formula & symmetry & system & method & remark & result \\
\hline
Al$_{5}$N$_{2}$As$_{3}$ & R3m & - & HSE06 hybrid DFT & - & N(E) within ~0.2 eV of E$_{F}$ 0.038 states/eV per atom \\
InAl$_{4}$N$_{2}$As$_{3}$ & I$\bar{4}$m2 & - & LAK & - & N(E) within ~0.2 eV of E$_{F}$ 0.081 states/eV per atom \\
TaRh$_{2}$B$_{4}$ & Immm & ε_[001] = +0.75%, uniaxial & r2SCAN meta-GGA & - & N(E) within ~0.2 eV of E$_{F}$ 0.209 states/eV per atom; strain-induced change in total energy 0.738 meV/atom; tension-positive uniaxial stress 3.345 GPa \\
AlB2-type magnesium diboride & P6/mmm & +4.5% shear deformation between [1$\bar{1}$00] and [11$\bar{2}$0] & DFT-LDA & - & N(E) within ~0.2 eV of E$_{F}$ 0.227 states/eV per atom; ⟨v$_{F}$⟩ 8.464 10⁵ m/s; strain-induced change in total energy 10.89 meV/atom; τ$_{shear}$ 8.444 GPa \\
PdNi$_{2}$Al$_{3}$ & P4/mmm & - & WC & - & N(E) within ~0.2 eV of E$_{F}$ 0.388 states/eV per atom \\
BaSrCo3O5 & Amm2 & - & HSE06 hybrid DFT & doubtful: the cell isn't fully relaxed & N(E) within ~0.2 eV of E$_{F}$ 0.074 states/eV per atom; spin polarisation in the vicinity of the Fermi level -37.91 %; maximum atom-resolved spin moment 2.629 μB \\
Mn$_{5}$Fe & P$\bar{6}$2m & +1.12% shear deformation between [11$\bar{2}$0] and [1$\bar{1}$00] & LAK & - & N(E) within ~0.2 eV of E$_{F}$ 1.177 states/eV per atom \\
WNi2 & Immm & - & DFT (PBEsol) & - & N(E) within ~0.2 eV of E$_{F}$ 0.600 states/eV per atom; ⟨v$_{F}$⟩ 4.155 10⁵ m/s; VRH shear modulus G 115.5 GPa; VRH-averaged elastic modulus E 304.6 GPa; Poisson's ratio ν$_{H}$ in the Hill approximation 0.318; longitudinal sound speed in the polycrystalline material 5.587 km/s \\
Mo2GaC & C2/m & - & DFT (PBEsol) & doubtful: it relaxed to a cell whose proportions differ from the given one's by over 8% & N(E) within ~0.2 eV of E$_{F}$ 0.902 states/eV per atom; ⟨v$_{F}$⟩ 3.496 10⁵ m/s \\
Pt$_{7}$Ni & Fm$\bar{3}$m & (001)-plane biaxial strain: +2% & optB88-vdW & - & N(E) within ~0.2 eV of E$_{F}$ 1.750 states/eV per atom; spin polarisation in the vicinity of the Fermi level -23.91 %; maximum atom-resolved spin moment 0.860 μB \\
Ta2CN & P3m1 & - & optPBE-vdW & - & N(E) within ~0.2 eV of E$_{F}$ 0.609 states/eV per atom; ⟨v$_{F}$⟩ 3.351 10⁵ m/s \\
SrCr$_{2}$C$_{2}$ & I4/mmm & - & SCAN & - & N(E) within ~0.2 eV of E$_{F}$ 0.477 states/eV per atom; spin polarisation in the vicinity of the Fermi level 24.43 %; maximum atom-resolved spin moment 1.946 μB \\